| formula | case | functional | remark | intensity-weighted ⟨ν̃_harm⟩ [cm-1] |
|---|---|---|---|---|
| hydroxylated α-cristobalite SiO2(101) (single silanols, 4.9 OH/nm²) | band of the antisymmetric deformation of CH3 bonded to C (2 modes per cell) at the reacting site after the step Hf-O-H* + ZnEt2 → Hf-O-ZnEt* + C2H6 (earlier: HfCl4 binds at O-H and loses Cl as HCl, then H2O replaces the grafted group's Cl with OH, releasing HCl (three times)), slab model with a cell area of 1.6 nm² | rev-vdW-DF2 | such values missed their lab check in r2SCAN+rVV10; the product may have lower forms | 1444 |